Calculated properties

| compound | symmetry | theory | remark | specific surface energy [J/m2] |
|---|---|---|---|---|
| (221)-oriented cubic Co₈Fe₃Si₅ surface | #221 | r2SCAN meta-GGA | - | 2.4 |
| (131)-oriented orthorhombic GaIr₃Sc₂ surface | #65 | r2SCAN meta-GGA | - | 1.8 |
| (102)-oriented orthorhombic HgAgZr₄Hf₂ surface | #47 | r²SCAN+rVV10 | - | 2.1 |
| (112)-oriented tetragonal Al₃F₁₁ surface | #141 | r2SCAN meta-GGA | may be polar | 1.1 |